1. Ru–ring bond cleavage in adsorbed Ru(cyclo[CH<sub>2</sub>CHCHCHCHCH]) on Ru(10-11), giving Ru* and cyclo[CH<sub>2</sub>CHCHCHCHCH]*: rev-vdW-DF2 (remark: this method puts whole depositions too far uphill) reaction energy at infinite separation of the adsorbed species -0.18 eV